the product complex of the gas-phase protolysis Sc(MeCp)3 + CH3OH → Sc(CH3O)(MeCp)2 + MeCpH (singlet; MeCpH: 1-methylcyclopentadiene) was studied in ωB97X-D3(BJ), where its Sc-C distance (bond that the reaction breaks) equals 2.90 Å, its Sc-C Mayer bond order (bond that the reaction breaks) equals 0.27, its H-O distance (bond that the reaction breaks) equals 2.64 Å, its H-O Mayer bond order (bond that the reaction breaks) equals 0.00, its Sc-O distance (bond that the reaction forms) equals 1.92 Å and its Sc-O Mayer bond order (bond that the reaction forms) equals 0.85.